{"compound": "(010) orthorhombic CoPt2Cu4 surface", "space_group": "Immm, #71", "system": "9.0 Å thin film", "method": "PET-OMat-S (machine-learned potential)", "surface energy [J m⁻²]": 1.74}
{"compound": "trigonal Hg3SeTe2", "space_group": "P3m1, #156", "system": "Sb on the Te site (site 3 of 4), sublattice concentration 1/16", "method": "PET-OMat-S (machine-learned potential)", "substitution energy E_sub [eV]": 0.80}
{"compound": "cubic Ti2Ni", "space_group": "Fd-3m, #227", "system": "La on the Ti site (14-fold site), sublattice concentration 1/16", "method": "PBEsol", "electronic DOS in a window of about ±0.4 eV centered on the Fermi energy [states/eV per atom]": 1.486}
{"compound": "monoclinic Pt4Pd3Ni", "space_group": "C2/m, #12", "method": "r2SCAN", "lattice parameter along the a axis [Å]": 8.741, "b-axis lattice constant [Å]": 3.871, "c lattice constant [Å]": 7.772}
{"compound": "In3Ga2Al3As8", "space_group": "Cm", "system": "neutral Al-on-In antisite (site 2 of 3), 48-atom cell", "method": "PBEsol", "remark": "doubtful: it relaxed to a cell whose proportions differ from the given one's by over 8%", "computed energy gap between occupied and unoccupied states [eV]": 0.200}
{"compound": "rhombohedral CsAcTe2", "space_group": "R-3m, #166", "method": "PBEsol", "electron effective mass m* [mₑ]": 0.47}
{"compound": "monoclinic Ba2Ir2S3O", "space_group": "Pm, #6", "method": "r2SCAN", "remark": "doubtful: the cell and its end members may not have kept one structure", "formation energy referenced to the Cmcm phases of BaIrO2 and BaIrS2 [meV/atom]": 70.63}
{"compound": "(10-10) hexagonal MnAl5 surface", "space_group": "P-62m, #189", "system": "12.1 Å thin film", "method": "r2SCAN+rVV10", "surface energy [J m⁻²]": 1.59}
{"compound": "(110) orthorhombic Zr2ZnIn surface", "space_group": "Pmmm, #47", "system": "5.0 Å thin film", "method": "HSE06", "remark": "doubtful: it includes the strain energy of another functional's geometry", "surface energy [J m⁻²]": 1.52}
{"compound": "orthorhombic Cs2Mg2Zn6As5P", "space_group": "Fmm2, #42", "method": "PBEsol", "formation energy referenced to the Pmm2 phases of CsMgZn3As3 and CsMgZn3P3 [meV/atom]": -1.153}
{"compound": "monoclinic Li2CaI4", "space_group": "C2/m, #12", "method": "LDA", "electron effective mass m* [mₑ]": 0.83}
{"compound": "orthorhombic MoWTl2O8", "space_group": "Immm, #71", "method": "MACE-MPA-0 (machine-learned potential)", "Θ_D (elastic) [K]": 332.9}